Calculated properties

At the r2SCAN level, Na3V3O8 in P-3m1 (remark: the magnetic order is undecided) shows a largest atomic moment of 1.34 μB and a magnetisation of 0.00 T. At the r2SCAN level, orthorhombic LuMnGe2 in Pbam (remark: the magnetic order is undecided) shows a largest atomic moment of 3.53 μB, a magnetisation of 0.55 T and a size of the spin polarisation at Fermi level of 2 %.